Calculated properties

Crystal, System, Functional, Average DOS within approximately ±0.4 eV of the Fermi level [states/eV per atom], Spin polarisation of the electronic states near the Fermi level [%], Total spin moment per cell [Bohr magnetons], Maximum site-projected spin moment [Bohr magnetons]
S4Te2VZr2, "Bi_{Te} (next to 2 V and 1 Zr) in a sheet, 1 in 6", DFT-HSE06, 0.096, 10.28, 4.745, 1.809